LiBr (lithium bromide) in P6_3/mmc, No. 194 by WC → electron band mass 0.33 m₀
Co1 Te2 Zn1 in P-3m1, No. 164, uniaxial strain ∥ [11-20]: +0.75% by rSCAN → DOS within ~0.2 eV of EF 0.717 states/eV per atom, ⟨vF⟩ 4.193 10⁵ m/s